Relaxed structures from a DFT study of O on C's site next to P on Si's site in SiC (F-43m); 3C polytype

They can include metastable forms, forms that only their symmetry keeps from distorting, and reference structures, such as a clean host or a free molecule. Many lattices were held, and may come from another functional. Learned potentials proposed many of the starting structures, and made any amorphous part.

A supercell with the defect (44 C, 1 O, 1 P and 44 Si atoms, charge +1), relaxed in r2SCAN:
90
Lattice="6.535 6.535 -4.3567 -6.535 4.3567 -6.535 -6.535 4.3567 6.535" pbc="T T T"
C -1.102 9.785 -9.812
Si -0.01 8.714 -8.716
Si -2.219 10.854 -8.74
C -1.098 7.622 -7.615
C -3.291 9.778 -7.624
C 1.082 9.808 -7.636
Si -4.378 6.532 -6.528
Si 0 6.555 -6.515
Si -2.191 8.718 -6.531
Si 2.168 8.719 -6.544
Si -4.353 10.878 -6.531
C -5.504 5.413 -5.48
C -1.088 9.816 -5.455
C -3.258 11.982 -5.453
C -5.447 14.147 -5.458
C -1.09 5.448 -5.446
C -3.3 7.62 -5.405
C 1.087 7.636 -5.442
C -5.447 9.767 -5.403
Si -4.375 4.366 -4.363
Si 0 4.356 -4.355
P -6.644 6.436 -4.448
Si -2.171 6.539 -4.352
Si 2.168 6.53 -4.359
Si 0.003 8.723 -4.358
Si -2.152 10.92 -4.359
Si -4.356 13.074 -4.363
Si -4.286 8.78 -4.327
Si -6.525 10.896 -4.345
C -1.1 3.281 -3.268
C -7.67 5.403 -3.322
C 1.088 5.435 -3.269
C -3.3 5.487 -3.272
C -1.083 7.625 -3.265
C 3.247 7.615 -3.276
C -7.586 9.767 -3.268
C -3.224 9.843 -3.254
C 1.087 9.817 -3.273
C -5.44 11.984 -3.263
O -5.101 7.961 -2.936
Si -0.013 2.175 -2.18
Si 2.169 4.336 -2.18
Si -6.537 4.365 -2.202
Si -2.19 4.362 -2.173
Si -8.71 6.534 -2.199
Si 0.005 6.524 -2.176
Si -2.15 8.725 -2.167
Si 2.173 8.71 -2.182
Si -8.711 10.88 -2.169
Si -4.341 10.917 -2.167
Si -4.289 6.565 -2.115
Si -6.505 8.775 -2.118
C -1.103 1.08 -1.104
C -3.289 3.272 -1.107
C 1.08 3.255 -1.087
C -1.087 5.435 -1.078
C -5.449 5.49 -1.125
C -7.585 7.623 -1.124
C -3.226 7.637 -1.052
C 1.089 7.61 -1.085
C -9.81 9.8 -1.08
C -5.43 9.838 -1.055
C -1.076 9.807 -1.086
C -3.263 11.994 -1.088
Si -2.216 2.153 -0.034
Si -0.001 4.332 0.007
Si -4.353 4.364 -0.011
Si -6.524 6.548 0.005
Si -2.154 6.529 0.023
Si -8.706 8.721 -0.008
Si -4.342 8.724 0.023
Si 0.005 8.704 -0.002
Si -2.181 10.889 -0.006
C -1.129 3.212 1.051
C -3.256 5.437 1.09
C -7.611 5.468 1.087
C -9.803 7.638 1.08
C -5.437 7.627 1.092
C -1.075 7.616 1.1
C -3.262 9.805 1.097
Si -0.029 10.861 2.148
Si -2.173 4.335 2.177
Si -6.531 4.367 2.18
Si -8.714 6.548 2.178
Si -4.352 6.527 2.181
Si -2.18 8.7 2.177
C -3.268 3.266 3.265
C -5.447 5.45 3.269
C -3.261 7.606 3.268
Si -4.363 4.355 4.356

A supercell with the defect (44 C, 1 O, 1 P and 44 Si atoms, charge +1), relaxed in HSE06:
90
Lattice="6.535 6.535 -4.3567 -6.535 4.3567 -6.535 -6.535 4.3567 6.535" pbc="T T T"
C -1.103 9.785 -9.811
Si -0.01 8.713 -8.716
Si -2.219 10.854 -8.74
C -1.099 7.621 -7.615
C -3.291 9.778 -7.624
C 1.082 9.807 -7.636
Si -4.379 6.531 -6.527
Si -0.001 6.555 -6.515
Si -2.192 8.717 -6.53
Si 2.168 8.719 -6.544
Si -4.354 10.878 -6.53
C -5.506 5.413 -5.479
C -1.088 9.816 -5.455
C -3.258 11.982 -5.453
C -5.447 14.146 -5.458
C -1.09 5.447 -5.446
C -3.3 7.62 -5.405
C 1.087 7.636 -5.442
C -5.448 9.766 -5.402
Si -4.376 4.367 -4.365
Si 0 4.356 -4.355
P -6.639 6.44 -4.445
Si -2.17 6.538 -4.352
Si 2.167 6.531 -4.359
Si 0.003 8.724 -4.358
Si -2.152 10.92 -4.359
Si -4.356 13.074 -4.363
Si -4.287 8.779 -4.325
Si -6.525 10.896 -4.345
C -1.1 3.281 -3.268
C -7.669 5.404 -3.325
C 1.088 5.435 -3.269
C -3.301 5.487 -3.272
C -1.083 7.625 -3.266
C 3.246 7.615 -3.276
C -7.586 9.766 -3.268
C -3.223 9.843 -3.254
C 1.087 9.817 -3.274
C -5.44 11.984 -3.263
O -5.097 7.966 -2.931
Si -0.013 2.175 -2.18
Si 2.169 4.336 -2.18
Si -6.538 4.366 -2.204
Si -2.19 4.363 -2.174
Si -8.709 6.533 -2.201
Si 0.005 6.523 -2.176
Si -2.149 8.725 -2.167
Si 2.173 8.71 -2.182
Si -8.711 10.879 -2.17
Si -4.341 10.917 -2.167
Si -4.29 6.567 -2.116
Si -6.502 8.774 -2.119
C -1.103 1.08 -1.104
C -3.289 3.272 -1.107
C 1.08 3.255 -1.087
C -1.088 5.435 -1.078
C -5.449 5.49 -1.125
C -7.584 7.622 -1.125
C -3.226 7.638 -1.051
C 1.088 7.609 -1.085
C -9.81 9.8 -1.08
C -5.429 9.838 -1.054
C -1.076 9.807 -1.086
C -3.262 11.995 -1.087
Si -2.216 2.153 -0.034
Si -0.002 4.33 0.008
Si -4.354 4.364 -0.011
Si -6.523 6.548 0.006
Si -2.153 6.529 0.023
Si -8.706 8.72 -0.009
Si -4.342 8.725 0.024
Si 0.005 8.704 -0.002
Si -2.181 10.889 -0.007
C -1.128 3.208 1.052
C -3.256 5.436 1.09
C -7.612 5.468 1.088
C -9.803 7.638 1.079
C -5.437 7.627 1.092
C -1.075 7.616 1.101
C -3.262 9.805 1.097
Si -0.029 10.861 2.147
Si -2.173 4.333 2.176
Si -6.531 4.367 2.18
Si -8.714 6.548 2.178
Si -4.352 6.527 2.181
Si -2.18 8.7 2.177
C -3.269 3.266 3.265
C -5.447 5.45 3.269
C -3.261 7.606 3.268
Si -4.363 4.355 4.356

A supercell with the defect (44 C, 1 O, 1 P and 44 Si atoms, charge +1), relaxed in PBEsol:
90
Lattice="6.535 6.535 -4.3567 -6.535 4.3567 -6.535 -6.535 4.3567 6.535" pbc="T T T"
C -1.1 9.787 -9.81
Si -0.009 8.713 -8.716
Si -2.219 10.853 -8.739
C -1.098 7.622 -7.616
C -3.291 9.778 -7.624
C 1.083 9.808 -7.636
Si -4.376 6.533 -6.527
Si 0 6.553 -6.517
Si -2.191 8.717 -6.531
Si 2.168 8.719 -6.543
Si -4.354 10.878 -6.53
C -5.504 5.422 -5.471
C -1.088 9.815 -5.455
C -3.259 11.982 -5.453
C -5.446 14.149 -5.455
C -1.089 5.446 -5.447
C -3.297 7.62 -5.408
C 1.087 7.635 -5.442
C -5.448 9.768 -5.405
Si -4.372 4.367 -4.363
Si 0 4.356 -4.355
P -6.651 6.433 -4.448
Si -2.169 6.538 -4.353
Si 2.168 6.531 -4.359
Si 0.003 8.723 -4.358
Si -2.152 10.92 -4.36
Si -4.356 13.074 -4.362
Si -4.284 8.781 -4.334
Si -6.526 10.897 -4.346
C -1.099 3.281 -3.267
C -7.666 5.407 -3.321
C 1.088 5.436 -3.268
C -3.298 5.484 -3.272
C -1.082 7.625 -3.266
C 3.248 7.617 -3.274
C -7.589 9.769 -3.268
C -3.224 9.842 -3.253
C 1.087 9.817 -3.273
C -5.439 11.984 -3.262
O -5.112 7.946 -2.955
Si -0.013 2.176 -2.18
Si 2.17 4.336 -2.18
Si -6.537 4.365 -2.201
Si -2.19 4.362 -2.173
Si -8.711 6.534 -2.197
Si 0.005 6.524 -2.176
Si -2.151 8.725 -2.167
Si 2.173 8.711 -2.181
Si -8.711 10.879 -2.169
Si -4.341 10.915 -2.168
Si -4.288 6.558 -2.116
Si -6.511 8.773 -2.121
C -1.102 1.082 -1.102
C -3.288 3.272 -1.105
C 1.08 3.256 -1.086
C -1.088 5.435 -1.077
C -5.449 5.488 -1.124
C -7.587 7.622 -1.124
C -3.227 7.638 -1.053
C 1.088 7.611 -1.084
C -9.811 9.8 -1.079
C -5.428 9.835 -1.058
C -1.076 9.808 -1.085
C -3.262 11.994 -1.087
Si -2.214 2.154 -0.033
Si -0.001 4.334 0.007
Si -4.354 4.364 -0.011
Si -6.524 6.548 0.006
Si -2.154 6.529 0.023
Si -8.705 8.72 -0.01
Si -4.342 8.724 0.022
Si 0.005 8.705 -0.001
Si -2.181 10.889 -0.006
C -1.123 3.212 1.057
C -3.257 5.437 1.089
C -7.612 5.469 1.088
C -9.803 7.638 1.079
C -5.436 7.627 1.092
C -1.075 7.617 1.101
C -3.262 9.805 1.097
Si -2.173 4.337 2.178
Si -6.531 4.368 2.18
Si -8.715 6.548 2.178
Si -4.352 6.527 2.181
Si -2.179 8.701 2.178
Si -0.028 10.865 2.151
C -3.269 3.267 3.266
C -5.447 5.451 3.269
C -3.26 7.607 3.268
Si -4.363 4.356 4.357

A supercell with the defect (44 C, 1 O, 1 P and 44 Si atoms, charge +1), relaxed in RPBE:
90
Lattice="6.535 6.535 -4.3567 -6.535 4.3567 -6.535 -6.535 4.3567 6.535" pbc="T T T"
C -1.101 9.786 -9.81
Si -0.009 8.713 -8.716
Si -2.219 10.853 -8.739
C -1.098 7.622 -7.616
C -3.291 9.778 -7.624
C 1.083 9.807 -7.636
Si -4.376 6.532 -6.527
Si -0.001 6.554 -6.516
Si -2.191 8.717 -6.531
Si 2.168 8.719 -6.543
Si -4.354 10.878 -6.531
C -5.502 5.418 -5.474
C -1.088 9.815 -5.455
C -3.259 11.982 -5.453
C -5.446 14.148 -5.456
C -1.089 5.446 -5.447
C -3.297 7.619 -5.409
C 1.087 7.636 -5.442
C -5.448 9.769 -5.406
Si -4.372 4.366 -4.363
Si 0 4.356 -4.355
P -6.648 6.436 -4.445
Si -2.169 6.538 -4.353
Si 2.168 6.531 -4.359
Si 0.003 8.723 -4.357
Si -2.152 10.921 -4.36
Si -4.356 13.074 -4.362
Si -4.282 8.783 -4.336
Si -6.526 10.897 -4.345
C -1.099 3.281 -3.267
C -7.669 5.404 -3.319
C 1.088 5.436 -3.268
C -3.297 5.483 -3.273
C -1.083 7.625 -3.266
C 3.247 7.617 -3.275
C -7.59 9.769 -3.269
C -3.223 9.843 -3.254
C 1.087 9.817 -3.273
C -5.439 11.984 -3.262
O -5.112 7.947 -2.954
Si -0.013 2.176 -2.18
Si 2.169 4.336 -2.18
Si -6.537 4.364 -2.201
Si -2.19 4.362 -2.173
Si -8.711 6.534 -2.197
Si 0.005 6.524 -2.176
Si -2.15 8.725 -2.167
Si 2.173 8.711 -2.181
Si -8.711 10.88 -2.17
Si -4.341 10.915 -2.168
Si -4.286 6.556 -2.114
Si -6.513 8.775 -2.118
C -1.102 1.082 -1.102
C -3.288 3.272 -1.106
C 1.08 3.256 -1.086
C -1.087 5.435 -1.078
C -5.449 5.487 -1.123
C -7.588 7.622 -1.123
C -3.226 7.638 -1.052
C 1.088 7.611 -1.085
C -9.811 9.8 -1.08
C -5.429 9.836 -1.056
C -1.076 9.808 -1.085
C -3.262 11.994 -1.087
Si -2.215 2.154 -0.033
Si -0.001 4.334 0.007
Si -4.354 4.364 -0.011
Si -6.524 6.548 0.006
Si -2.154 6.529 0.023
Si -8.705 8.72 -0.009
Si -4.342 8.724 0.022
Si 0.005 8.705 -0.001
Si -2.18 10.889 -0.006
C -1.125 3.214 1.054
C -3.257 5.437 1.089
C -7.611 5.469 1.088
C -9.803 7.638 1.08
C -5.436 7.627 1.092
C -1.075 7.617 1.101
C -3.262 9.805 1.097
Si -2.174 4.337 2.178
Si -6.531 4.368 2.18
Si -8.714 6.548 2.178
Si -4.352 6.527 2.181
Si -2.18 8.701 2.178
Si -0.028 10.864 2.15
C -3.269 3.267 3.266
C -5.447 5.451 3.269
C -3.261 7.607 3.268
Si -4.363 4.356 4.357
